DFT results

crystal; case; method; remark; result
H-Si(100) surface (2×1, 1 H on each dimer atom); "etch step (*Si)2(*SiH)SiF + HF(g) + H2O(g) → (*Si)2SiF2 + *SiH2 + H2O(g) (HF breaking the Si-Si dimer bond, with H2O as the proton's relay; biaxially strained by +2%), supercell cross-section 1.23 nm²"; r2SCAN+rVV10; its k-points omit Γ, so the gap may be too wide; "vacuum-referenced highest occupied eigenvalue of the slab prior to the step -5.61 eV; vacuum-referenced lowest unoccupied eigenvalue of the slab prior to the step -4.00 eV; highest occupied orbital energy ε_HOMO of the slab relative to E_vac (post-step, any volatile product removed) -5.61 eV; lowest unoccupied orbital energy ε_LUMO of the slab relative to E_vac (post-step, any volatile product removed) -3.94 eV"
pristine Cr₂O₃(011̄2) surface; 1.32 nm^2 surface supercell; r2SCAN+rVV10; -; "slab VBM vs. vacuum -5.16 eV; LUMO level of the slab relative to vacuum -3.45 eV"
(0001)-oriented β-Si₃N₄ covered by NH₂ and NH species at respective areal densities of 6.0 and 6.0 per nm²; "etch step (*N)2(*NH)SnF + HF(g) → (*N)2SnF2···*NH2 (HF adding across the Sn-N back bond (to *NH); Sn in place of the reacting Si atom), supercell cross-section 1.50 nm²"; r2SCAN+rVV10; -; "vacuum-referenced highest occupied eigenvalue of the slab prior to the step -4.54 eV; vacuum-referenced lowest unoccupied eigenvalue of the slab prior to the step -0.92 eV; change in outward dipole moment per cell from the initial surface to the adsorbed products -0.13 e Å"
hydroxylated α-Al₂O₃(0001) (15.3 nm⁻² bridging OH) with 0.7 nm⁻² of the OH exchanged for Cl; 1.37 nm^2 surface supercell; r2SCAN+rVV10; -; "slab VBM vs. vacuum -6.13 eV; LUMO level of the slab relative to vacuum -0.77 eV"